First-principles data

Q: What does DFT (r2SCAN) give for neutral antisite Sc on the Ga sublattice (Sc_{Ga}) (next to 5 Ga, 5 Ni and 2 Sc) in monoclinic ScNi5Ga7 in C2 (calculated in a cell of 26 atoms)?
A: The mean outward NN displacement Δr around the defect is 0.056 Å and the max. displacement of host atoms is 0.177 Å.

Task: estimate the PBEsol+DMFT result for WTi3O8 in P2/m.
Answer: maximum PM-phase persistent d-shell moment 0.042 μB and largest instantaneous d-electron local moment 1.147 μB

Task: estimate the N12-SX result for the monoclinic ZrSi2O6 (001) surface in C2/c (10.2 Å thick film).
Answer: E_vac − E_VBM 7.7 eV

Q: What does hybrid DFT (HSE06) give for Y6AsPSb4 in Cmmm?
A: The aggregate shear-wave velocity VS is 2.815 km s⁻¹ and the elastic-constant Debye temperature TD is 307.1 K.

Q: What does PET-MAD-S 1.6 (machine-learned potential) give for the orthorhombic TiNb2Mo3 (100) surface in Cmm2 (9.5 Å thick film)?
A: The γ_surf is 2.8 J m⁻².

Task: estimate the DFT (r2SCAN) result for a neutral Nb monovacancy (V_{Nb}) in tetragonal Cs2NbCl4I2 in I4/mmm (calculated in a cell of 36 atoms).
Answer: mean outward NN displacement Δr around the defect 0.487 Å and max. displacement of host atoms 0.487 Å

Task: estimate the DFT-PBEsol result for Ga substituting for Mo (6-fold site) in Mo3B2 in P4/mbm (1 in 18).
Answer: ΔE_sub 2.1 eV

Task: estimate the DFT (r2SCAN) result for Si-site Co (Co_{Si}) in tetragonal Hf3Si2 in P4/mbm (1/12 substitution).
Answer: ΔE_sub 2.1 eV

Q: What does Stillinger-Weber (force field) give for orthorhombic Cd3Hg2S5 in Imm2?
A: The bulk modulus is 64 GPa.

Q: What does hybrid DFT (HSE06) give for the tetragonal SrAgTeF (100) surface in P4/nmm (8.6 Å thick film)?
A: The E_vac − E_CBM is 2.2 eV.

Q: What does PET-OMat-S (machine-learned potential) give for neutral antisite Sc on the Ge sublattice (Sc_{Ge}) in monoclinic Sc4GeS2 in P2_1/m (supercell size: 28 atoms, reference: pure elements)?
A: The formation enthalpy is 3.6 eV.

Task: estimate the BEEF-vdW result for the orthorhombic SrCaInN (001) surface in Cmcm (7.4 Å thick film).
Answer: DOS within ~0.2 eV of EF 0.483 states/eV per atom

Task: estimate the DFT-PBEsol result for a film, in (001) orientation, of Hf2CoNi6 (slab thickness of about 12 Å, indexed in the ordered cell, Ni atoms nearest the surface replaced with Pd).
Answer: DOS within ~0.2 eV of EF 0.966 states/eV per atom, spin polarisation of the electronic states near the Fermi level -22.47 % and highest spin moment of any atom 0.721 μB

Task: estimate the hybrid DFT (HSE06) result for the monoclinic LiCrGe2O6 (010) surface in C2/c (8.5 Å thick film).
Answer: γ_surf 1.7 J m⁻²

Task: estimate the r²SCAN+SOC result for Ag-site Cu (Cu_{Ag}) (site 3 of 3) in monoclinic Ag6Zn6Sn in C2/m (1/12 substitution) (remark: doubtful: the cells may differ in a second way, such as a distortion that only some of them made, so their differences needn't come from the stated change).
Answer: DOS within ~0.4 eV of EF 0.255 states/eV per atom

Q: What does rVV10 give for Te-site As (As_{Te}) (next to 3 Cd and 1 Mg) in triclinic Mg2Cd2STe3 in P1 (1/12 substitution) (remark: doubtful: it includes the strain energy of another functional's geometry)?
A: The ΔE_sub is 1.4 eV.